Simulation summary

Formula, Space group, Case, Theory, Remark, Result
Cu3Au-type Ni3In, -, "Ru_In defect, Ru doping level: 12.5%", MVS, -, density of states N(E) averaged over approximately EF ± 0.4 eV 0.887 states/eV per atom; spin polarization P close to the Fermi level -52.23 %; net spin magnetic moment per cell 10.65 μ_B; largest single-site spin moment (m_max) 1.465 μ_B
cubic HfRu3C, Pm-3m, "Sc_Hf defect, 1 out of 8", HSE06, -, density of states N(E) averaged over approximately EF ± 0.4 eV 0.211 states/eV per atom
rhombohedral MnNiF6(11-20) surface, R-3, d_slab = 9.9 Å, r2SCAN, -, mean distance to the closest neighbouring atom 1.809 Å; height difference between the highest and lowest nuclei in the film 9.746 Å; shortest interatomic distance d_min 1.718 Å
CaZn, R-3m, "(11-20) surface, 10.9 Å film", r2SCAN, -, mean distance to the closest neighbouring atom 2.778 Å; height difference between the highest and lowest nuclei in the film 8.597 Å; shortest interatomic distance d_min 2.464 Å
Co5CuGa4, P4/mmm, "(110) surface, 8.0 Å film", HSEsol, -, net spin moment 0.8 μB/atom
trigonal ordered Mg0.375Hg0.125Zn0.5Te, P3m1, "In_Zn defect (site 1 of 4), 1 out of 12", PBEsol, doubtful, substitution energy 0.8 eV
rhombohedral MgPt3O8, R-3m, "neutral Pt_Mg defect, pure-element reservoirs, 48-atom supercell", r2SCAN+D3(BJ), doubtful, formation energy E_f 3.4 eV
rhombohedral V3Mo2(11-20) surface, R-3m, d_slab = 8.5 Å, LDA, doubtful: it includes the strain energy of another functional's geometry, surface energy 3.1 J/m^2
monoclinic ordered Cs0.5Rb0.5AuS0.5Se0.5, Pm, -, PBEsol, doubtful: it relaxed to a cell whose proportions differ from the given one's by over 8%, harmonic mean of the directional hole effective masses 0.317 m_0
monoclinic Lu4PdAuCu2, Pm, -, vdW-DF-cx, doubtful: it includes the strain energy of another functional's geometry, formation energy from the elements -0.6 eV per atom
monoclinic ordered PdBiTe0.5Se0.5, P21, -, PET-MAD-S 1.6 (machine-learned potential), -, mean atomic volume 24 A^3/atom
rhombohedral Sc2GeTe, R-3m, -, r2SCAN+D3(BJ), -, density of states N(E) averaged over approximately EF ± 0.4 eV 0.168 states/eV per atom
trigonal In2AlPAs2, P3m1, "Ge_Al defect (next to 1 As and 3 P), 1 out of 8", B3LYP, doubtful, net spin magnetic moment per cell 0.000 μ_B; largest single-site spin moment (m_max) 0.000 μ_B
tetragonal Al4CN2S, I-42m, -, PET-OMat-S (machine-learned potential), -, mean atomic volume 13 A^3/atom
AlBNP, Pmc21, "C substituting for N, 1 in 8", MACE-MPA-0+D3(BJ) (machine-learned potential), -, substitution energy 2.2 eV
triclinic Y2Mg3SiGe, P-1, -, SevenNet-l3i5 (machine-learned potential), -, formation energy from the elements -0.5 eV per atom